Calculated properties

Calculations on GaY3La2Se4 in Cm, #8 with PBEsol yield a density of 6.110 g/cc, a mean NN distance of 2.881 Å, a lattice constant a of 13.12 Å, a unit-cell parameter b of 5.864 Å, a c-axis lattice parameter of 9.285 Å and a cell angle beta (conventional cell) of 134.9 deg.

With r²SCAN, we obtain for Ga2Al4Sr in Pmm2, #25 a density of 3.736 g/cc, a mean NN distance of 2.648 Å, a lattice constant a of 4.286 Å, a unit-cell parameter b of 4.339 Å, a c-axis lattice parameter of 8.007 Å and a mean interatomic distance between gallium and its 3 nearest neighbouring atoms of 2.568 Å.

With r²SCAN, we obtain for a neutral ruthenium antisite on the scandium site (Ru_Sc) in RhRuNbSc in F-43m, #216 (32-atom cell) an average displacement of first-nearest-neighbor atoms away from the defect site of 0.086 Å and a greatest distance moved by any host atom of 0.188 Å.

With HSE06@PBE, we obtain for theta-aluminium oxide in C2/m, #12 a calculated energy gap of 6.59 eV. Experiment gives it a band gap of 7.4 eV (θ).

With HSE06, we obtain for a neutral missing gold atom (v_Au) (next to 4 Al, 6 Au, 1 Mg and 3 Sc) in Al2Au4ScMg in R-3m, #166 (32-atom cell) a DOS within ~0.4 eV of E_F of 0.308 states/eV per atom.

Calculations on Nb2TiHfSc4Ge4 in I-42m, #121 with MS1 (remark: doubtful: it includes the strain energy of another functional's geometry) yield a mixing enthalpy with respect to P-4m2 Sc2TiNbGe2 and P-4m2 Sc2HfNbGe2 of 5.387 meV/atom.

Calculations on Ac3O4I in P4/mmm, #123 with HSE06 yield a calculated widest DOS gap near the Fermi level E_F of 3.857 eV and a calculated electronic gap between occupied and empty levels of 3.857 eV.

Calculations on a (0001)-oriented slab of Mo2Ti3 (about 9 Å thick ({111} on the underlying cubic axes), with V for the outermost Ti) with r²SCAN (remark: doubtful) yield a work function of 4.13 eV.